Simulation summary

| crystal | symmetry | functional | E_form [eV/atom] |
|---|---|---|---|
| Co2 O4 V1 | #141 | r2SCAN+U+rVV10 | -1.7 |